Calculations on the etch step HF(g) → F (on 1 Zr) + H (on 1 O) (HF splitting its H-F bond, starting over Zr and O) on fluorinated monoclinic ZrO2(-111), with 18.0 F per nm² (1.33 nm² cell) with r2SCAN+rVV10 (remark: the surface is metastable, as it has a lower form; charges from the smooth valence density) yield a Bader charge of the reacting O atom at the transition state of -1.36 e, a Bader charge of the reacting Zr atom at the transition state of 2.81 e, a Bader charge of the reacting F atom at the transition state of -0.67 e and a Bader charge of the reacting H atom at the transition state of 0.71 e.

With rev-vdW-DF2, we obtain for the surface reaction CH2NH2_ads → CH2_ads + NH2_ads over Ru(0001) (remark: not checked against measurements) a reaction energy (each species adsorbed separately) of -0.41 eV.